Within HSE06, BeHg3Te5Zn (P1, No. 1) is found to have an E_form of -0.37 eV/atom.
Within PBEsol, the Co3Ga2Ge2 (100) surface (Immm, No. 71) (9.7 Å slab) is found to have a vacuum work function of 4.78 eV.
Within r2SCAN, the AgAuS2 (010) surface (C2/m, No. 12) (5.4 Å slab) is found to have a density of states N(E) averaged over approximately EF ± 0.2 eV of 0.763 states/eV per atom.
A neutral Pt vacancy (site 2 of 3) in Pd3Pt5 (P4/mmm, No. 123) (32-atom host supercell) was studied in r2SCAN, where its density of states N(E) averaged over approximately EF ± 0.4 eV equals 1.446 states/eV per atom.